Calculated properties

Within DFT-r2SCAN, neutral V_O in AgY2KO5 (P4/mbm) (O-rich) is found to have a defect formation energy of 1.72 eV.

Neutral V_O in TiCuLaSrO6 (Pmma) (O-rich) was studied in r²SCAN+U, where its defect formation energy equals 0.64 eV.

A neutral O vacancy in Ba4Sr4Zn4TaW3O24 (P-43m) (O-rich) was studied in DFT-r2SCAN, where its defect formation energy equals -0.18 eV.

A neutral Ni vacancy in WNiPt (Ama2) (Ni-rich) was studied in DFT-r2SCAN, where its defect formation energy equals 1.78 eV.